First-principles data

[r2SCAN] MgScY in Cmcm, no. 63: mean Bader basin volume (Y) = 26.4 Å³, mean Bader basin volume (Sc) = 24.7 Å³, mean Bader basin volume (Mg) = 29.1 Å³
[r2SCAN] Bi₂LaRh₂ in P2₁/m, no. 11 (remark: elastically unstable): elastic constant (C44) = 19.7 GPa, elastic constant (C55) = 19.5 GPa, elastic constant (C66) = 0.5 GPa, elastic constant (C15) = 6.5 GPa, elastic constant (C25) = 5.4 GPa, elastic constant (C35) = -1.9 GPa